DFT results

Within PBEsol, Li2MnCoAs2 (P-4m2) (remark: doubtful) is found to have an electronic density of states near the Fermi level (within about 0.2 eV) of 0.628 states/eV per atom, a spin polarization near the Fermi level of -7.80 % and a maximum atom-resolved spin moment of 2.455 μ_B.
cubic TaAg$_{3}$ (Pm-3m) (+1.5% uniaxial strain parallel to [111]) was studied in rev-vdW-DF2, where its electronic density of states near the Fermi level (within about 0.2 eV) equals 1.900 states/eV per atom.
rhombohedral ordered In$_{0.2}$Ga$_{0.8}$As$_{0.4}$Sb$_{0.6}$ (R3m) ((0001) plane strained biaxially by +2%) was studied in PBE+D3, where its electronic density of states near the Fermi level (within about 0.2 eV) equals 0.035 states/eV per atom.
Within rSCAN, cubic Mo (Im-3m) ((001)-plane biaxial strain: +2.4%, cell clamped out of plane) is found to have an electronic density of states near the Fermi level (within about 0.2 eV) of 0.591 states/eV per atom, an average v$_{F}$ of 7.950 10⁵ m/s, a strain energy of 34.97 meV atom⁻¹ and an average in-plane stress (tensile positive) of 13.97 GPa.
RbCuAl2O4 (P-6m2) (at 9 GPa) was studied in PBEsol, where its electronic density of states near the Fermi level (within about 0.2 eV) equals 0.165 states/eV per atom.
SrSiN2 (P4/nmm) was studied in optB88-vdW (remark: doubtful), where its electronic density of states near the Fermi level (within about 0.2 eV) equals 0.077 states/eV per atom.
cubic Cu (Fm-3m) was studied in r2SCAN, where its electronic density of states near the Fermi level (within about 0.2 eV) equals 0.286 states/eV per atom, its average v$_{F}$ equals 11.39 10⁵ m/s, its Hill-averaged shear modulus G$_{H}$ equals 57.54 GPa, its Hill-averaged Young's modulus equals 154.4 GPa, its ν$_{VRH}$ equals 0.342 and its aggregate compressional wave velocity V$_{P}$ equals 5.098 km/s. Measurements on it find a shear modulus of 47 GPa (298 K), a Young's modulus of 120 GPa (hard drawn), a Poisson's ratio of 0.34 (fcc, 293 K) and a longitudinal speed of sound of 5.01 km/s (298 K, rolled).
rhombohedral Mn$_{2}$NF (R-3m) was studied in PBE (remark: not the ground state), where its electronic density of states near the Fermi level (within about 0.2 eV) equals 0.534 states/eV per atom, its average v$_{F}$ equals 2.596 10⁵ m/s and its maximum atom-resolved spin moment equals 2.902 μ_B.
Co2PdSi6 (P-3m1) was studied in PBE, where its electronic density of states near the Fermi level (within about 0.2 eV) equals 0.250 states/eV per atom.
Within PBE, monoclinic VTi$_{2}$ZrN$_{4}$ (P2/m) ((010) plane strained biaxially by -1%) is found to have an electronic density of states near the Fermi level (within about 0.2 eV) of 0.405 states/eV per atom, a spin polarization near the Fermi level of -0.65 % and a maximum atom-resolved spin moment of 1.276 μ_B.
ThRh (Cmcm) was studied in PBEsol, where its electronic density of states near the Fermi level (within about 0.2 eV) equals 0.600 states/eV per atom, its average v$_{F}$ equals 5.725 10⁵ m/s, its Hill-averaged shear modulus G$_{H}$ equals 22.00 GPa, its Hill-averaged Young's modulus equals 62.42 GPa, its ν$_{VRH}$ equals 0.419 and its aggregate compressional wave velocity V$_{P}$ equals 3.560 km/s.
monoclinic Sn$_{2}$C$_{3}$Si$_{3}$ (Cm) (+1.5% uniaxial strain parallel to [001]) was studied in SCAN, where its electronic density of states near the Fermi level (within about 0.2 eV) equals 0.125 states/eV per atom.
Within LDA, Ba2Hf2P3F3 (P-6m2) is found to have an electronic density of states near the Fermi level (within about 0.2 eV) of 0.293 states/eV per atom.
orthorhombic ScVGe$_{4}$ (F222) ((010)-plane biaxial strain: +1%, cell clamped out of plane) was studied in PBE, where its electronic density of states near the Fermi level (within about 0.2 eV) equals 0.469 states/eV per atom, its strain energy equals 2.785 meV atom⁻¹ and its average in-plane stress (tensile positive) equals 2.846 GPa.
MnBi (P63/mmc) (+2.4% biaxial strain in the (0001) plane) was studied in LDA, where its electronic density of states near the Fermi level (within about 0.2 eV) equals 0.613 states/eV per atom, its average v$_{F}$ equals 4.649 10⁵ m/s, its spin polarization near the Fermi level equals -0.02 % and its maximum atom-resolved spin moment equals 3.297 μ_B. Experiment gives unstrained MnBi (P63/mmc) an ordered moment of 3.8 μB (powder, for Mn, 293 K, form factor extrapolated to H = 0, neutron diffraction).
Within PBEsol, monoclinic PdNi$_{3}$Ge$_{4}$ (Pm) ((010) plane strained biaxially by -1.6%) is found to have an electronic density of states near the Fermi level (within about 0.2 eV) of 0.286 states/eV per atom, a strain energy of 3.300 meV atom⁻¹ and an average in-plane stress (tensile positive) of -2.449 GPa.
orthorhombic ordered TiSi$_{0.5}$Ge$_{0.5}$ (Pmmm) (+0.8% uniaxial strain parallel to [100]) was studied in PBE, where its electronic density of states near the Fermi level (within about 0.2 eV) equals 0.576 states/eV per atom.
monoclinic HfNb$_{2}$MoN$_{4}$ (P2/m) ((001) plane strained biaxially by +2%) was studied in PBEsol, where its electronic density of states near the Fermi level (within about 0.2 eV) equals 0.313 states/eV per atom, its strain energy equals 16.18 meV atom⁻¹ and its average in-plane stress (tensile positive) equals 11.81 GPa.
Within PBEsol, trigonal Ni$_{2}$CuInBi (P3m1) (in the unit cell of Ni$_{2}$AuInBi) is found to have an electronic density of states near the Fermi level (within about 0.2 eV) of 0.371 states/eV per atom.
Within PBEsol, cubic NiSc (Pm-3m) ((001)-plane biaxial strain: +3%, cell clamped out of plane) (remark: doubtful: the k-mesh, or the interpolation on it, may be too coarse) is found to have an electronic density of states near the Fermi level (within about 0.2 eV) of 0.684 states/eV per atom.
Within PBE, tetragonal NbCu (P4/mmm) is found to have an electronic density of states near the Fermi level (within about 0.2 eV) of 0.866 states/eV per atom, an average v$_{F}$ of 5.300 10⁵ m/s, a Hill-averaged shear modulus G$_{H}$ of 53.46 GPa, a Hill-averaged Young's modulus of 144.5 GPa, an elastic modulus C$_{11}$ of 233.4 GPa and an elastic modulus C$_{12}$ of 126.5 GPa.
Within vdW-DF2, hcp Lu (at a pressure of 4 GPa) is found to have an electronic density of states near the Fermi level (within about 0.2 eV) of 1.678 states/eV per atom.
tetragonal Hf$_{2}$Ni$_{2}$Sn (P4/mbm) (+1.5% uniaxial strain parallel to [100]) was studied in MS2, where its electronic density of states near the Fermi level (within about 0.2 eV) equals 0.430 states/eV per atom.
hexagonal ordered Ta$_{0.5}$Nb$_{0.5}$P (P-6m2) was studied in PBE (remark: doubtful), where its electronic density of states near the Fermi level (within about 0.2 eV) equals 0.670 states/eV per atom.
AgInPCl (P-6m2) (at 6 GPa) was studied in rVV10, where its electronic density of states near the Fermi level (within about 0.2 eV) equals 0.463 states/eV per atom and its average v$_{F}$ equals 5.714 10⁵ m/s.
Within r2SCAN, tetragonal Sr$_{2}$FeVO$_{6}$ (P4/mmm) is found to have an electronic density of states near the Fermi level (within about 0.2 eV) of 0.206 states/eV per atom, a spin polarization near the Fermi level of -14.56 % and a maximum atom-resolved spin moment of 3.517 μ_B.
monoclinic ZrPt$_{3}$Si$_{3}$Ge (Pm) ((001)-plane biaxial strain: +2%, cell clamped out of plane) was studied in vdW-DF-cx, where its electronic density of states near the Fermi level (within about 0.2 eV) equals 0.438 states/eV per atom.
tetragonal LiTiO$_{2}$ (P4/mmm) was studied in LDA+U, where its electronic density of states near the Fermi level (within about 0.2 eV) equals 0.265 states/eV per atom and its average v$_{F}$ equals 5.821 10⁵ m/s.
trigonal GaBiI (P-3m1) was studied in r²SCAN+rVV10 (remark: doubtful), where its electronic density of states near the Fermi level (within about 0.2 eV) equals 0.369 states/eV per atom.
tetragonal WSe$_{3}$ (P4/nmm) was studied in PW91 (remark: doubtful), where its electronic density of states near the Fermi level (within about 0.2 eV) equals 0.231 states/eV per atom.
Within PBEsol+D3, hexagonal Cu$_{3}$Pb (P-6m2) is found to have an electronic density of states near the Fermi level (within about 0.2 eV) of 0.407 states/eV per atom.
Within r²SCAN+SOC, hexagonal NbMoS$_{4}$ (P-6m2) ((0001) plane strained biaxially by +1.5%) is found to have an electronic density of states near the Fermi level (within about 0.2 eV) of 0.435 states/eV per atom.